AM05 predicts that orthorhombic Nb2S5 (Pmmn) has an average electron effective mass of 0.42 m0.